DFT results

DFT-LDA predicts that SnGe4C in I-4m2, tetragonal (under an applied pressure of 3 GPa) has an electronic DOS in a window of about ±0.2 eV centered on the Fermi energy of 0.150 states/eV per atom. HISS gives SrMgAg2 in R-3m an electronic DOS in a window of about ±0.2 eV centered on the Fermi energy of 0.415 states/eV per atom and an average Fermi velocity of 8.780 10⁵ m/s. DFT (PBEsol) gives TiGeSi in P4/mmm, tetragonal (at the lattice parameters of WGeSi) an electronic DOS in a window of about ±0.2 eV centered on the Fermi energy of 0.842 states/eV per atom, a polarization-averaged intraband plasma energy of 5.518 eV, an in-plane Drude plasma frequency of 5.727 eV, a Drude plasma energy ħω_p along the c axis of 5.075 eV, an orientationally averaged ρλ figure of merit of 8.515 10⁻¹⁶ Ω m² and a basal-plane ρλ of 7.830 10⁻¹⁶ Ω m². DFT (PBEsol) predicts that wolframite-type NiMoO4 in P2/c (+2.4% uniaxial strain along [100]) (remark: not the ground state) has a net magnetization of 0.33 Bohr magnetons per atom. DFT (r2SCAN) gives K2SrIn in P4/mmm a volume per atom of 51.0 Å³/atom. SOGGA predicts that MgBe3Se4 in P-43m, cubic has a static dielectric constant ε0 of 8.2. HSE06+BSE gives RbBeCl3 in Cmc21 (+2.4% uniaxial strain along [001]) a BSE refractive index at 589 nm of 1.752. DFT (r2SCAN) predicts that YScGa in P4/nmm has a volume per atom of 24.1 Å³/atom.